GGA-PBEsol gives ordered CuAlSe0.5S0.5Te (space group C2, #5) (uniaxial [010] strain of +3%, laterally clamped) a lowest zone-centre optic mode frequency (negative when imaginary) of 59.03 1/cm. HSE06+D3 predicts that CClN (space group Pmmn, #59) (P = 1.5 GPa) has a lowest zone-centre optic mode frequency (negative when imaginary) of 74.66 1/cm. HSE06+D3 predicts that LiBO2 (space group C2/c, #15) has a lowest zone-centre optic mode frequency (negative when imaginary) of 151.6 1/cm. DFT-LDA gives KNaS (space group P63/mmc) (remark: doubtful: it relaxed to a cell whose proportions differ from the given one's by over 8%) a lowest zone-centre optic mode frequency (negative when imaginary) of -50.26 1/cm. N12 gives Sr2Pd (space group Fm-3m, #225) a lowest zone-centre optic mode frequency (negative when imaginary) of 96.77 1/cm. GGA-PBEsol gives AgSc2AsSe2 (space group I-4m2, #119) (at the lattice parameters of AgGa2AsSe2) a lowest zone-centre optic mode frequency (negative when imaginary) of -49.42 1/cm. PET-OMat-S (machine-learned potential) predicts that Sn4STe3 (space group C2/m) has a lowest zone-centre optic mode frequency (negative when imaginary) of -46.99 1/cm. r²SCAN gives RbAuS (space group Cmcm) a lowest zone-centre optic mode frequency (negative when imaginary) of 34.43 1/cm, a mean phonon thermal conductivity κ_ph at a temperature of 300 K of 0.937 W/m·K and an isotopically pure lattice thermal conductivity κ_pure at 300 K, averaged over x, y and z of 0.940 W/m·K.